DFT (PBEsol) run on LiAgSe [P21] (remark: without LO-TO splitting) finished: top zone-centre optical mode = 347 cm⁻¹
DFT (PBE) run on Cd4Zn4STe7 [P1, #1] finished: calculated widest gap in the density of states around E_F = 0.473 eV, calculated gap between the highest occupied and lowest unoccupied levels = 0.473 eV
PET-OMat-S (machine-learned potential) run on MnFe2Si [Fm-3m, #225], (110) surface plane, 7.8 Å thick finished: specific surface energy = 2.2 J m⁻²
DFT (PBEsol) run on LaPtSb [F-43m, #216], Sn_Sb, 1/8 substitution finished: substitutional energy = 0.7 eV
DFT (PBE) run on TiTaGe2 [Amm2, #38], (010) surface plane, 8.9 Å thick (remark: doubtful: it includes the strain energy of another functional's geometry) finished: specific surface energy = 1.7 J m⁻²
PBE+D3(BJ) run on BiSbSeTe2 [R3m, #160], two-dimensional (2D) nanosheet, layer count 1 (remark: doubtful) finished: valence band maximum below the vacuum level = 5.1 eV
DFT (PBEsol) run on ordered In0.6Al0.4As [Imm2, #44], (100) surface plane, 8.4 Å thick finished: calculated energy band gap = 1.1 eV
PET-MAD-S 1.6 (machine-learned potential) run on Hf4AlN3 [P63/mmc, #194], neutral Hf_Al, 48-atom supercell, referenced to the pure elements finished: E_form = 1.2 eV